DFT results

- tungsten diselenide in No. 187, neutral V_W center (site 3 of 3), supercell size: 36 atoms, chemical potential limit: Se-rich: PBEsol (remark: doubtful: it includes the strain energy of another functional's geometry) ΔEf 3.26 eV